Calculated properties

At the r2SCAN level, the recoil ejection of Al from the surface of clean Al(100) surface (kick along the outward normal to the Al atom, which has 8 Al-Al bonds to the surface and is outermost, 1.27 nm² cell at 0 K) shows a mean length of its Al-Al bonds to the surface (before the kick) of 2.83 Å, a Bader effective charge of the struck aluminum atom before momentum transfer of 0.03 e and an average QTAIM charge of the Al atoms directly bonded to it before the impulse of 0.00 e.